Computed values

Q: What does r2SCAN molecular dynamics give for one impact of a neutral 25 eV Xe atom on bare W(110) (incident along the normal, aimed at a point 0.1 Å from the highest W atom, on a line that passes 0.10 Å from W at the top and 1.48 Å from W 2.1 Å below the top, slab at 0 K) (remark: one trajectory, not a mean)?
A: The greatest depth of the Xe (below the host's highest atom, negative above it) is -1.62 Å, the closest approach of the projectile to any W atom is 1.82 Å and the greatest recoil energy of any of the slab's W atoms is 16.95 eV.

Task: estimate the r2SCAN molecular dynamics result for one impact of a neutral 50 eV Xe atom on fluorinated ($\bar{1}$11) surface of monoclinic HfO$_2$ with 18.3 fluorine atoms per square nanometer (incident along the surface normal, on a trajectory passing 1.14 Å from the F atom 1.0 Å above the top and 1.30 Å from the Hf atom 0.5 Å below the top, substrate at 0 K) (remark: one trajectory, not a mean).
Answer: greatest depth of the Xe (below the host's highest atom, negative above it) 0.10 Å, closest approach of the projectile to any F atom 1.93 Å, closest approach of the projectile to any Hf atom 1.97 Å, closest approach of the projectile to any O atom 2.28 Å, greatest recoil energy of any of the slab's O atoms 1.17 eV and greatest recoil energy of any of the slab's Hf atoms 9.34 eV